Computed values

* the (105)[010] symmetric tilt grain boundary in C11b MoSi2: r2SCAN distance from the center of the largest interstitial hole to the nearest nucleus 2.10 Å
* reaction MoHCp2* → MoH(Cp)* + (Cp)* on Mo(321): optB88-vdW//rev-vdW-DF2 (remark: this method puts whole depositions too far uphill) ΔE of reaction with adsorbates at infinite separation -0.72 eV
* amorphous SiO2 surface model (OH coverage = 4.1 nm⁻²), band of the antisymmetric C-H stretch of CH3 bonded to C (6 modes per cell) at the reacting site after the step O-H* + Hf(NEtMe)4 → O-Hf(NEtMe)3* + HNEtMe, A_cell = 1.5 nm²: r2SCAN+rVV10 (remark: such values missed their lab check in r2SCAN+rVV10; one small patch, and a learned potential made the glass; the product may have lower forms) intensity-weighted centroid of the harmonic frequencies 3091 cm^-1, ν_anh (Morse estimate) 2963 cm^-1, harmonic frequency with H replaced by D 2289 cm^-1
* the gas-phase dissociative ionization e⁻ + PMe2(NEt2) → PMe(NEt2)⁺ + CH3 + 2 e⁻: PBE0-D3(BJ)//ωB97X-D3(BJ) (remark: not checked against measurements) minimum energy thermochemically required for the reaction at 0 K 8.96 eV
* the reaction IrF6* + AlCl3* → IrF5* + AlCl3F* on Al/Ir-terminated IrAl(110): harmonic transition-state theory on RPBE//rev-vdW-DF2 (remark: the surface itself rearranges; only an estimate, as no saddle converged) 200 °C forward rate constant per site at unit coverages, log10(k/s⁻¹) 4.6, 300 °C forward rate constant per site at unit coverages, log10(k/s⁻¹) 5.9, 400 °C forward rate constant per site at unit coverages, log10(k/s⁻¹) 6.8
* gaseous Ta(OMe)2, name: dimethoxotantalum: ωB97M-V//ωB97X-D3(BJ) (remark: not checked against measurements; a ground state's spin is unsure) ionization energy without geometry relaxation 6.95 eV, adiabatic ionization energy 6.71 eV, E(neutral) − E(anion) with both at the neutral equilibrium geometry 0.17 eV, EA (adiabatic) 0.29 eV, anion vertical detachment energy 0.38 eV
* polar orthorhombic Hf0.5Zr0.5O2 with Si substituting for 6.25% of the cations, Hf15Zr15Si2O64 SQS supercell, one configuration, matched to the polar phase's (111) plane at -1% biaxial strain, own lowest-energy orientation: r2SCAN+rVV10 cell volume per cation 33.05 Å^3, mean polar displacement of the anions from their fluorite sites 0.223 Å, mean biaxial stress (tension positive) -3.0 GPa
* amorphous In-Ga-Zn-O (In:Ga:Zn = 2:1:2), O atom (bonded to 2 In and 2 Zn; 2.99 Å from the defect) at an O vacancy holding one H (charge +1; as H on metal; the missing O was bonded to 1 In, 1 Ga and 1 Zn; nearest metals Ga at 1.6 Å, Zn at 2.0 Å, In at 2.4 Å, Zn at 3.5 Å and Zn at 3.7 Å): r2SCAN (remark: not checked against measurements; a learned potential made the glass; without the cell's charged background, about 0.2 eV higher per unit of positive charge; with the core hole its sign may differ) ΔEB(O 1s, initial state) with respect to the pristine-film O average 0.57 eV, O 1s binding energy shift without final-state effects, relative to the same atom in the absence of the defect 0.42 eV
* Si2Cl6 on unpassivated C54-TiSi2(001), non-dissociative adsorption, θ = 0.64 nm⁻²: r2SCAN+rVV10 (remark: partly dissociated, with a bond stretched by over 18%; the thin slab distorts; the surface is metastable, as it has a lower form; at best metastable, as a reacted form is lower in r2SCAN+rVV10; a bond of the surface opens) q_ads (Bader, net) -1.24 e, ΔWF on adsorption 0.67 eV
* gas-phase dissociative electron attachment e⁻ + Ti(OiPr)3 → Ti(OiPr)2 + OiPr⁻: B2GP-PLYP-D3(BJ)//ωB97X-D3(BJ) (remark: not checked against measurements) minimum energy thermochemically required for the reaction at 0 K 2.99 eV
* polar orthorhombic (Pca21) ZrO2 with Al on 3.12% of the cation sites and Ta on 3.12% of the cation sites, stress-free, one quasi-random Zr30AlTaO64 cell, uniform polarization reversal with oxygen crossing the cation planes, through Pbcm: LDA (remark: not checked against measurements) energy barrier for polarization reversal 127.0 meV per formula unit, ΔE between final and initial polarization states, E_final − E_initial, with dopants kept on their original sites -1.7 meV per formula unit, c-axis spontaneous polarization, half the polarization change on switching 69.0 μC/cm2
* InGaZnO4 quenched into the amorphous state at 3 K ps⁻¹, O atom (neighbours Ga at 1.85 Å (which has 4 O), Ga at 1.88 Å (4 O), Ga at 1.89 Å (4 O)), non-defective cell, melt-quench realization 5: LAK ΔSCF on r2SCAN geometries (remark: not checked against measurements; a learned potential made the glass) XPS chemical shift ΔEb of the O 1s level relative to its mean in the defect-free film 0.58 eV
* native copper oxide modeled as Cu2O(100) with 5.6 bridging OH nm⁻², reaction O-H* + Ru(tmm)(CO)3 → O-Ru(CO)3(tmm·H)* (Ru(tmm)(CO)3 = tricarbonyl(trimethylenemethane)ruthenium), supercell area 1.43 nm², p_gas = 10 Pa: transition-state theory on HSE06-D3(BJ)//r2SCAN+rVV10 (remark: r2SCAN+rVV10 missed its lab check on sticking probabilities; with estimated vibrations) Arrhenius activation energy of the reaction from the adsorbed state at 250 °C 1.07 eV, decadic logarithm of the rate coefficient in s⁻¹ for reaction out of the adsorbed state at 250 °C 1.9, log kb (base 10, backward reaction, s⁻¹) at 250 °C 9.2, log10(forward TOF / s⁻¹) at 250 °C, without the back reaction -4.1
* acid–base equilibrium [Mn(C3H4N2)(H2O)5]²⁺ ⇌ H⁺ + [Mn(C3H4N2)(OH)(H2O)4]⁺ in aqueous medium, ligand, in any protonation state: imidazole: PBE0-D3(BJ)/SMD//B3LYP-D4 with 12 explicit outer waters (remark: the same calculation in ωB97M-V/SMD missed its lab check; the method's mean absolute error on like measurements is 2.2 log units) acidity constant pK_a at 25 °C 6.1
* rearranged form of fluorinated rutile TiO2(110), with terminal F and bridging F, after replacing 5.2 O per nm² by 2 F each, removal of one surface atom as TiF4(g), A = 1.15 nm² per surface cell: RPBE//r2SCAN+rVV10 (remark: not checked against measurements; a rebuilt layer, which a real surface needn't reach; an upper bound; sensitive to the slab's thickness) E_removal (easiest site found, any ligands from the surface) -0.39 eV
* wurtzite AlN in P63mc, W on Al's site, charge +3, no free-carrier scattering, 1e20 defects/cm³: PBEsol (partly with r2SCAN force constants) + T-matrix and Boltzmann transport (remark: the same calculation in r2SCAN missed its lab check on dopants that give free carriers; the defect's scattering is probably a little low) phonon thermal conductivity normal to the c-axis at 300 K 79.7 W/(m K), κL ∥ c at 300 K 80.6 W/(m K)